Simulation summary

We ran r2SCAN on Ba₁₅Be₄O₁₂Te₇ (R-3m, No. 166) and found that its density ρ is 4.83 g cm⁻³ and its cohesive energy Ec is 5.08 eV/atom.

When Pd₂SnTe₆ (P-3m1, No. 164) is calculated with r2SCAN, the net magnetic moment μ is 0.00 μB per atom.

When IrPd₃Te₄ (P-3m1, No. 164) is calculated with r2SCAN, the density ρ is 9.87 g cm⁻³, the decomposition energy ΔEd (compound minus competing phases) is 111 meV atom⁻¹, the cohesive energy Ec is 3.83 eV/atom and the DOS at EF is 0.48 per eV per atom.

We ran r2SCAN+rVV10 on ordered K₀.₅Na₀.₅NbO₃ (R3, No. 146) and found that its density ρ is 4.55 g cm⁻³, its decomposition energy ΔEd (compound minus competing phases) is 16 meV atom⁻¹ and its cohesive energy Ec is 6.06 eV/atom. In the lab, K0.5Na0.5NbO3 (alloy, Amm2) shows a density of 4.46 g/cm³ (ceramic, hot pressed, 98.9% dense).